[rev-vdW-DF2] tellurium(VI) oxide (space group P-42_1c), under an applied pressure of 2 GPa (remark: doubtful: the gap is so narrow that the bands may be inverted): me* = 0.29 m_0
[LDA] Sr2Pd3CdBi4 (space group P-4m2) (remark: doubtful): DOS near EF (about ±0.2 eV) = 0.323 states/eV per atom
[r2SCAN] TiMo2Pt2Al4 (space group C222), under an applied pressure of 4 GPa: a-axis lattice constant = 4.703 angstrom, b = 8.357 angstrom, lattice parameter c = 6.859 angstrom, mass density = 9.091 g cm⁻³, average distance from each atom to its closest neighbor = 2.626 angstrom, average distance from the Ti site to its 10 nearest neighbors = 2.741 angstrom
[PBEsol] Zr5MnSb3 (space group P6_3/mcm), AFM, alternating (0001) planes: total magnetic moment per atom = 0.00 Bohr magnetons per atom
[vdW-DF3-opt1] Sr2PdAg (space group P2_1/m): calculated band gap Eg = 0.00 eV
[r2SCAN+SOC] rubidium lead trichloride (space group R-3c), constrained to the RbPbBr3 lattice: hole effective mass mh* harmonically averaged over directions = 0.336 m_0
[PBEsol] Au5NiSb (space group P4/mmm), constrained to the Au5NiAs lattice: DOS near EF (about ±0.2 eV) = 0.472 states/eV per atom, Voigt–Reuss–Hill shear modulus = 34.62 GPa, VRH-averaged elastic modulus E = 97.49 GPa, elastic tensor component C11 = 208.6 GPa, elastic tensor component C12 = 143.3 GPa, elastic tensor component C13 = 171.0 GPa
[OFR2] CrPdAu6 (space group C2/m): total magnetic moment per atom = 0.53 Bohr magnetons per atom
[SG4] Pt4CuAl3 (space group Pmmm), at 1.5 GPa: calculated band gap Eg = 0.00 eV
[HSE06] B2 strontium monosulfide, under an applied pressure of 1.5 GPa: calculated Eg^dir = 2.847 eV, hole effective mass mh* harmonically averaged over directions = 0.418 m_0 [measured: SrS (NaCl type, Fm-3m) at ambient pressure: smallest direct gap = 4.83 eV (single crystal, 2 K, direct gap at X point)]
[MACE-MPA-0 (machine-learned potential)] cadmium hafnate (space group R32), R3 ordered phase, 12% dissimilar pairs: ΔE vs. R-3 order = 136.3 meV per atom
[r2SCAN] Y3NbO7 (space group Cmcm): hole effective mass mh* harmonically averaged over directions = 2.022 m_0